Calculated properties

Crystal & Space group & Method & Lowest optical-branch frequency at the BZ center (negative for an imaginary mode) [cm⁻¹] \\
\hline
AuInSn & F-43m & N12 & 112.3 \\